[r2SCAN+rVV10] In₃PTe₂Se (space group Pmn2₁): mass density = 5.41 g/cc, E_coh = 3.18 eV/atom, total density of states (TDOS) at EF = 0.005 per eV per atom
[r²SCAN] La₂BiN (space group P4/nmm): mass density = 7.45 g/cc, formation energy with respect to competing phases = -45 meV/atom, E_coh = 5.23 eV/atom, total density of states (TDOS) at EF = 0.06 per eV per atom
[r²SCAN] CaLa₃₁ (space group Pm-3m): mass density = 5.86 g/cc, E_coh = 3.87 eV/atom, total density of states (TDOS) at EF = 1.25 per eV per atom
[r²SCAN] FeSc₃O₆ (space group R-3): mass density = 4.14 g/cc, formation energy with respect to competing phases = 27 meV/atom, E_coh = 6.66 eV/atom